Computed values

- V2MoPd (P4/mmm), (110) surface, 8.7 Å film: r2SCAN+SOC density of states within about 0.2 eV of the Fermi level 0.878 states/eV per atom
- tetragonal Pt2CoW(100) surface (I4/mmm), 5.7 Å thick film: EAM (force field) surface energy 2.29 J/m²
- ordered Sb2S0.5Te2.5, 2D sheet: HSE06 (remark: doubtful) electron affinity 4.02 eV
- Nb3WCN3 (P3m1), (11-20) surface, 5.9 Å film: MACE-MPA-0 (machine-learned potential) surface energy 2.26 J/m²
- ZrRu2Ge2 (I4/mmm): MACE-MPA-0 (machine-learned potential) shear modulus (Hill average) 37.29 GPa, Young's modulus (Hill average) 103.8 GPa, elastic constant C11 209.7 GPa, elastic constant C12 125.9 GPa, elastic constant C13 130.9 GPa, elastic constant C33 243.9 GPa
- monoclinic Al2In5P4Sb3 (Cm), neutral Sb-on-In antisite defect (site 1 of 5), calculated in a cell of 42 atoms: HSE06 calculated widest gap near the Fermi level 0.222 eV, calculated gap between filled and empty levels 0.222 eV
- HfFe2Al (Immm): HSEsol (remark: doubtful: the run may have ended in a false, metastable or unconverged electronic or spin state) net magnetic moment 0.25 μB per atom
- Al3GaB8 (Fmmm): PBEsol volume 8.7 Å³ per atom
- orthorhombic BiIrSc2O8 (Cmmm), neutral O vacancy (next to 1 Bi, 1 Ir and 1 Sc), 24-site supercell, all Δμ = 0 relative to the elemental phases: HSE06 (remark: not the ground state; doubtful: it includes the strain energy of another functional's geometry) formation energy 2.58 eV
- orthorhombic SnSi2Ge3 (Pmm2), neutral Si vacancy (next to 2 Si and 2 Sn), 24-site supercell, all Δμ = 0 relative to the elemental phases: PBEsol formation energy 1.97 eV
- cubic FeScBa2O6 (Fm-3m), neutral interstitial O, calculated in a cell of 40 atoms: PBEsol (remark: not the ground state) net spin moment of the cell 12 μB, largest spin moment on one atom 2.161 μB
- orthorhombic GaIn4P4As(010) surface (Imm2), 6.2 Å thick film: PBEsol mean distance to the nearest neighbour 2.496 Å, distance between the film's outermost nuclei 4.824 Å, shortest distance between two atoms 2.361 Å